Calculated properties

Task: estimate the GGA-PBE result for SnSiC2 [P-4m2].
Answer: cell volume per atom 13.2 Å3/atom

Q: What does GGA-PBE give for Ba2NaOsO6 [Fm-3m] (remark: doubtful)?
A: The average DOS within approximately ±0.4 eV of the Fermi level is 0.394 states/eV per atom and the electron spin polarization in an energy window around E_F is 33.25 %.

Task: estimate the revPBE result for the (11-20) surface of WP [P-6m2] (4.8 Å film).
Answer: average DOS within approximately ±0.2 eV of the Fermi level 0.265 states/eV per atom

Task: estimate the GGA-PBEsol result for F substituting for O in a sheet of CdH2O2 (1 in 14).
Answer: ΔE_sub 0.77 eV

Task: estimate the GGA-PBEsol result for the (001) facet of body-centered tetragonal indium (thickness t = 9.1 Å) (remark: doubtful).
Answer: average DOS within approximately ±0.2 eV of the Fermi level 0.581 states/eV per atom

Task: estimate the HSEsol result for the (10-10) facet of wurtzite copper(I) chloride (thickness t = 13.2 Å).
Answer: computed smallest direct gap 2.633 eV
Experiment gives bulk CuCl (F-43m) a band gap of 3.5 eV (direct).

Q: What does DFT-LDA give for a neutral Mo vacancy (next to 2 S, 1 Se and 3 Te) in a sheet of Mo4SeS3Te4 (36-atom cell) (remark: doubtful: the moment doesn't fit the electron count, so bands are partly filled on this k-mesh)?
A: The total spin moment per cell is 1.013 Bohr magnetons and the largest local magnetic moment (spin contribution) is 0.189 Bohr magnetons.

Q: What does revPBE+D3(BJ) give for a 2D form of BiSb3Se2Te4 [Cm] (1-layer slab) (remark: doubtful: it includes the strain energy of another functional's geometry)?
A: The formation energy per atom is -0.09 eV atom⁻¹.